PW6B95-D3(BJ)//ωB97X-D3(BJ) gives the reactant complex of the gas-phase abstraction Pt(CH3)2(CO)2 + OH → Pt(CH2)(CH3)(CO)2 + H2O (doublet) (remark: not checked against measurements) a relative enthalpy at 298 K (vs. separated reactants) of -48.0 kJ mol⁻¹.
r²SCAN-D4//ωB97X-D3(BJ) gives the reactant complex (RC) of the protolysis TaCl4F(g) + HF(g) → TaCl3F2(g) + HCl(g) (singlet) (remark: not checked against measurements) a relative enthalpy at 298 K (vs. separated reactants) of -32.2 kJ mol⁻¹.